* HfNi9Si2 (space group #123): DFT (r2SCAN) elastic stiffness constant C11 316 GPa, elastic stiffness constant C12 172 GPa, elastic stiffness constant C13 181 GPa, elastic stiffness constant C33 308 GPa, elastic stiffness constant C44 138 GPa, elastic stiffness constant C66 125 GPa
* Br4Pd4Te3 (space group #2): r²SCAN+rVV10 elastic stiffness constant C24 -5.3 GPa, elastic stiffness constant C25 -2.9 GPa, elastic stiffness constant C26 5.8 GPa, elastic stiffness constant C34 -0.7 GPa, elastic stiffness constant C35 -3.1 GPa, elastic stiffness constant C36 0.5 GPa
* YVFe11 (space group Imm2): DFT (r2SCAN) elastic stiffness constant C44 66.2 GPa, elastic stiffness constant C55 74.5 GPa, elastic stiffness constant C66 84.4 GPa
* AuK2O2Rb (space group #58): DFT (r2SCAN) elastic stiffness constant C11 35.1 GPa, elastic stiffness constant C12 22.2 GPa, elastic stiffness constant C13 20.4 GPa, elastic stiffness constant C22 28.2 GPa, elastic stiffness constant C23 19.9 GPa, elastic stiffness constant C33 49.8 GPa
* Y7PtS5 (space group Cmcm): DFT (r2SCAN) elastic stiffness constant C44 38.5 GPa, elastic stiffness constant C55 47.9 GPa, elastic stiffness constant C66 69.9 GPa
* MgCdO2 (space group R3m): DFT (r2SCAN) elastic stiffness constant C11 155 GPa, elastic stiffness constant C12 79.2 GPa, elastic stiffness constant C13 80.9 GPa, elastic stiffness constant C33 220 GPa, elastic stiffness constant C44 22.8 GPa, elastic stiffness constant C14 -15.2 GPa
* C18H8B2N4O4 (space group #2): r²SCAN+rVV10 elastic stiffness constant C24 -6.4 GPa, elastic stiffness constant C25 -1.1 GPa, elastic stiffness constant C26 2.1 GPa, elastic stiffness constant C34 -4.0 GPa, elastic stiffness constant C35 0.4 GPa, elastic stiffness constant C36 -3.9 GPa
* AgBaGe (space group #44): DFT (r2SCAN) elastic stiffness constant C44 24.8 GPa, elastic stiffness constant C55 33.8 GPa, elastic stiffness constant C66 20.6 GPa